When In substituting for Ti (site 2 of 2) in Bi2Ti4O11 (C2/m) (1 in 8) is calculated with DFT-PBEsol, the unit-cell edge length a is 14.81 angstrom, the unit-cell parameter b is 3.776 angstrom, the cell length c is 10.03 angstrom, the average distance from the impurity site to the 6 nearest atoms is 2.142 angstrom and the change in cell volume per atom is 2.608 %.
When a (101)-oriented surface of RhTa (P4/mmm) (4.6 Å slab) is calculated with HISS+SOC, the vacuum work function is 4.63 eV.